DFT results

1. Zr6HfN7 [#139]: HSE06 density of states within about 0.4 eV of the Fermi energy 0.274 states/eV per atom
2. VTiSi4 [#12], neutral missing vanadium atom (Va_V), 36-atom supercell: mBEEF density of states within about 0.4 eV of the Fermi energy 0.346 states/eV per atom
3. MoNb2Ta5C8 [#12], substitutional bismuth impurity at the tantalum site (Bi_Ta) (site 1 of 4), on 1 of 10 sublattice sites: r²SCAN density of states within about 0.4 eV of the Fermi energy 0.337 states/eV per atom
4. Rh2AgSe4 [I41/amd], I substituting for Se, 1 in 16: HSE06 density of states within about 0.4 eV of the Fermi energy 0.367 states/eV per atom